With r²SCAN, we obtain for a Zn atom (neighbours O at 1.86, 1.91, 2.05 and 2.06 Å; nearest metal Zn at 2.71 Å; 4.7 Å from the defect) at an O vacancy (charge +1; the missing O was bonded to 4 Zn; nearest metals Zn at 1.7 Å, Zn at 2.0 Å, Zn at 2.4 Å, Zn at 2.5 Å and Zn at 3.4 Å) in non-crystalline In-Zn oxide of metal composition In:Zn = 1:3 (remark: a learned potential made the glass; this form is never the stable one in HSE06) a local s spin magnetization inside the PAW sphere of 0.004 electrons, a p component of the local spin magnetization in the PAW sphere of 0.004 electrons and a local d spin magnetization in the PAW sphere of 0.002 electrons. Calculations on the chlorine-containing 52.2° asymmetric Σ75 boundary with GB planes (3 -4 0) and (2 -11 10) in bcc molybdenum (lowest arrangement found, 5.37 solute atoms per nm²) with r2SCAN + Landauer transport (remark: this method missed its lab check on pure metals' clean boundaries; the solute changed the boundary's structure; a lower structure may exist) yield a segregation-induced change in GB specific resistance of 0.52 fΩ m², an area-specific resistance of 1.46 fΩ m², an average electron reflection coefficient, incident from the (3 -4 0) grain of 63.6 %, an average electron reflection coefficient, incident from the (2 -11 10) grain of 63.0 % and a Landauer conductance divided by cross-sectional area of 0.4322 ×10¹⁵ S/m². With r2SCAN on r2SCAN+rVV10 geometries, we obtain for an unsupported (110) slab of rutile TiO2 (space group P42/mnm) containing 4 cation layers (2 by 1 cell, each surface having taken up 2 H2O for every 38 Å²) (remark: the same calculation in r2SCAN+rVV10 missed its lab check) a surface energy γ (mean of both faces, relative to the crystal and free H2O at 0 K) of -0.22 J/m2 and a mean H2O uptake energy per molecule, relative to the adsorbate-free film (negative if downhill) of -0.975 eV. Calculations on the aqueous half-reaction [Cu(CH2N5)2(H2O)3] + e⁻ ⇌ [Cu(CH2N5)2]⁻ + 3 H2O (ligand, in any protonation state: 5-aminotetrazolate) with r2SCAN-D4/SMD//B3LYP-D4 with 12 explicit outer waters (remark: the method's mean absolute error on like measurements is 0.30 V) yield a standard reduction potential vs. SHE of 0.41 V. Calculations on the reaction Al(Me-amd)(CH3)* → Al(CH3)* + Me-amd* on Ru(10-15) (Me-amd: N,N'-dimethylacetamidinate) with RPBE//rev-vdW-DF2 (remark: this method puts whole depositions too far uphill) yield a reaction energy relative to isolated adsorbed species, without coadsorbate interactions of -0.57 eV. Calculations on bis(ethylcyclopentadienyl)ruthenium adsorbed on a full inhibitor layer of trimethoxy(propyl)silane (bound by Si(nPr)(OMe)3 + H* → SiC5H13O2* + CH4O; 2.8 per nm²), less one molecule per cell, on amorphous SiO2 with 4.1 OH per nm² (1.45 nm² cell) with transition-state theory on rev-vdW-DF2//r2SCAN+rVV10 (remark: not checked against measurements; one patch of a glass that a learned potential made; the slab has a lower form; with estimated vibrations) yield an Arrhenius activation energy for molecular desorption (250 °C) of 0.63 eV, a log10 of the molecular desorption rate constant in s⁻¹ at 150 °C of 10.7, a log10 of the molecular desorption rate constant in s⁻¹ at 250 °C of 12.1 and a log10 of the molecular desorption rate constant in s⁻¹ at 350 °C of 13.1. Calculations on the protolytic elimination of H2 from AlH(CH3)2 + HCOOH to form Al(HCOO)(CH3)2 in the gas phase with CCSD(T)//ωB97X-D3(BJ) (remark: the same calculation in ωB97M-V missed its lab check on activation energies; part of the path wasn't followed, so the barrier may be higher) yield a ΔH‡ (298 K, singlet path, vs. separated reactants) of -105.8 kJ/mol. Calculations on ZrN (Fm-3m) (under uniaxial tension along [100], all other stress components relaxed) with PBEsol yield a true tensile stress at 1% strain of 5.01 GPa, a true tensile stress at 2.5% strain of 11.6 GPa, a true tensile stress at 5% strain of 20.5 GPa and a true tensile stress at 7.5% strain of 26.8 GPa. With detailed balance with unit sticking on rev-vdW-DF2, we obtain for TiCl4 adsorbed on Al-terminated γ-TiAl(110) (remark: this method missed its lab check on binding energies) a log10 of the desorption rate constant in s⁻¹ at 200 °C of -7.9, a log10 of the desorption rate constant in s⁻¹ at 300 °C of -3.6 and a log10 of the desorption rate constant in s⁻¹ at 400 °C of -0.5. Calculations on an O atom (neighbours Zn at 1.94 Å (which has 4 O), Zn at 1.97 Å (4 O), In at 2.13 Å (6 O); 2.43 Å from the defect) at an O vacancy (charge +2; the missing O was bonded to 4 In; nearest metals In at 2.1 Å, In at 2.3 Å, In at 2.3 Å, In at 2.6 Å and Zn at 3.0 Å) in amorphous In-Zn oxide (In:Zn = 1:1) with LAK ΔSCF on r2SCAN geometries (remark: not checked against measurements; a learned potential made the glass; without the cell's charged background, about 0.2 eV higher per unit of positive charge) yield an O 1s chemical shift in binding energy, referenced to the average of all O sites in the defect-free film of -0.65 eV. With rev-vdW-DF2, we obtain for the band of the O-H stretch of hydrogen-bonded OH bonded to two Hf (the lower in wavenumber of 2 such; one mode per cell) at the reacting site after the step O-H* + HfCl4 → O-HfCl3* + HCl on hydroxylated monoclinic HfO2(001) slab carrying 7.6 bridging OH groups per square nanometer (1.1 nm² per periodic cell) (remark: such values missed their lab check in r2SCAN+rVV10; the product may have lower forms) a harmonic vibrational frequency of 2848 1/cm. Calculations on the 6 Ga atoms in a-InGaZnO (In:Ga:Zn = 5:1:6) (pristine structure from quench run 1) with LAK on r2SCAN geometries (remark: such values missed their lab check; a learned potential made the glass) yield an average absolute nuclear quadrupole coupling constant C_Q of ⁷¹Ga across all sites of 18.6 MHz and an average absolute nuclear quadrupole coupling constant (C_Q) of ⁷¹Ga for the 5 sites with 4-fold oxygen coordination of 17.8 MHz. With ωB97M-V//ωB97X-D3(BJ), we obtain for the gas-phase ion-pair formation e⁻ + MoO2(Me-amd) → MoO(Me-amd)⁺ + O⁻ + e⁻ (Me-amd: N,N'-dimethylacetamidinato) (remark: not checked against measurements) a thermodynamic threshold (T = 0 K) of 11.50 eV. Calculations on the gas-phase dissociative ionization e⁻ + P(NMe2)3 → P(NMe2)2 + NMe2⁺ + 2 e⁻ with B2GP-PLYP-D3(BJ)//ωB97X-D3(BJ) (remark: not checked against measurements; a ground state's spin is unsure; the ion is taken intact, though it has a lower isomer) yield a thermodynamic threshold (T = 0 K) of 11.72 eV. Calculations on the elementary step H2O(ads) + I(ads) → HI(ads) + OH(ads) on tetragonal WSi2(112) with Si termination with optB88-vdW//rev-vdW-DF2 (remark: the same calculation in rev-vdW-DF2 missed its lab check; a lower minimum lies just before the saddle; the top lies below the separated reactants or products) yield an activation barrier from reactants adsorbed at infinite separation of 0.27 eV. Calculations on an In atom (bonded to 6 O; 3.84 Å from the defect) at an O vacancy holding two H (charge 0; as two H on metals; the missing O was bonded to 2 In and 1 Ga; nearest metals In at 2.0 Å, Ga at 2.0 Å, In at 2.9 Å, Ga at 3.6 Å and Ga at 3.9 Å) in InGaZnO4 (amorphous) with r²SCAN (remark: such values missed their lab check, which had only other elements; a learned potential made the glass; includes a lasting rearrangement of the glass) yield a ¹¹⁵In NQCC (C_Q) of 280 MHz and a η (EFG) of 0.61. Calculations on gaseous Rh(C2H4)Cp with r2SCAN-D4//ωB97X-D3(BJ) yield a singlet–triplet gap (E_T − E_S) of 26.0 kJ/mol. Calculations on the reaction Ni(Cp)* → Ni* + (Cp)* on Al/Ni-terminated NiAl(110) precovered with 2.1 I per nm² (0.94 nm² cell) with r2SCAN+rVV10//rev-vdW-DF2 (remark: this method puts whole depositions too far uphill) yield a reaction energy relative to isolated adsorbed species, without coadsorbate interactions of 1.09 eV. Calculations on gaseous Cu(acac) (name: (acetylacetonato)copper) with B2GP-PLYP-D3(BJ)//ωB97X-D3(BJ) (remark: not checked against measurements) yield an adiabatic electron affinity of 0.27 eV and an anion VDE of 0.76 eV. Calculations on V_Ge in free-standing single-layer GeS, puckered structure with r2SCAN+rVV10+SOC (remark: an unsure charge correction; such values missed their lab check) yield a (2+/+) thermodynamic transition level above the valence band edge of -1.08 eV, a (2+/+) thermodynamic transition level below the conduction band edge of 3.04 eV and an absolute (+2/+1) transition level (vacuum level = 0) of -6.42 eV. With transition-state theory on r2SCAN+rVV10, we obtain for HfCl4 adsorbed on clean platinum (111) surface (in-plane cell area 1.07 nm²) (remark: its electronic state is in doubt) an Arrhenius activation energy for molecular desorption (250 °C) of 1.90 eV, a base-10 logarithm of the Arrhenius A factor for non-dissociative desorption in s⁻¹ at 250 °C of 17.1, a log10 of the molecular desorption rate constant in s⁻¹ at 150 °C of -5.6, a log10 of the molecular desorption rate constant in s⁻¹ at 250 °C of -1.2, a log10 of the molecular desorption rate constant in s⁻¹ at 350 °C of 1.7 and a log10 of the molecular desorption rate constant in s⁻¹ at 450 °C of 3.8. With PBE0-D3(BJ), we obtain for gaseous Al2Me6 a shortest center-to-ligand Al-C distance of 1.956 Å, an upper end of the range of central Al to ligand C distances of 2.134 Å, a q_IAO of the central Al of 1.09 e, a QTAIM charge on the central Al of 2.34 e and a central atom–central atom distance of 2.583 Å. With B2GP-PLYP-D3(BJ)//ωB97X-D3(BJ), we obtain for dissociative electron capture by gaseous GeF4 to give GeF3⁻ and atomic fluorine (remark: not checked against measurements) a thermodynamic threshold (T = 0 K) of 1.54 eV. With PBE0-D3(BJ) on r2SCAN+rVV10 geometries, we obtain for the reaction Si-H + H2O → Si-OH + H2 of one molecule with one Si-H bond in hydrogenated amorphous silicon, with 10% H (modelled as H12Si108) (at one 1.49 Å bond picked as typical, with the attacked Si bonded to H at 1.49, H at 1.49, Si at 2.30 and Si at 2.30 Å, and the leaving H to 1 Si) (remark: the same calculation in r2SCAN+rVV10 missed its lab check on reaction energies; a learned potential made the glass; some cells of the glass have a lower form) a reaction energy E_rxn (w.r.t. the isolated molecule and bare glass, by-product outgassed, negative if downhill) of -0.35 eV.